Computed values

When Vac_V× (12-fold site) in orthorhombic TiVCSi (Pmm2) (vs. pure elements, 32 atoms/cell) is calculated with MACE-MPA-0 (machine-learned potential), the formation energy E_f is 1.77 eV.
When monoclinic RuRh2Co2Al5 (Cm) is calculated with PET-OMat-S (machine-learned potential), the average volume per atom is 12.8 A^3/atom.